Simulation summary

compound  space group  method  result
Cs2Cu3HfF12  R-3m  DFT (r2SCAN)  elastic tensor component C11 80.5 GPa; elastic tensor component C12 30.6 GPa; elastic tensor component C13 21.2 GPa; elastic tensor component C33 55.8 GPa; elastic tensor component C44 14.3 GPa; elastic tensor component C14 -1.3 GPa
BaGeAs2O8  C2/m, monoclinic  DFT (r2SCAN)  elastic tensor component C46 -8.7 GPa